crystal & symmetry & case & functional & result \\
\hline
Pb2VO4 & I4/mmm & - & PBEsol & magnetic moment 0.13 μB per atom \\
triclinic V$_{5}$O$_{12}$ & P1 & neutral point defect Vac$_\text{O}$ (site 8 of 12), 34 atoms per supercell & r²SCAN & net magnetic moment of the simulation cell (spin only) 4 μB; maximum site-projected spin moment 0.765 μB \\
AuCu2 & P63/mmc & Ag substituting for Au, 8.33% Ag & HSE06 & D(E) averaged from about 0.4 eV below to about 0.4 eV above E$_{F}$ 0.228 states/eV per atom \\
Pt3SeS5 & - & Cu substituting for Pt (next to 6 S) in a sheet, 1 in 9 & vdW-DF2 & net magnetic moment of the simulation cell (spin only) 1 μB; maximum site-projected spin moment 0.223 μB \\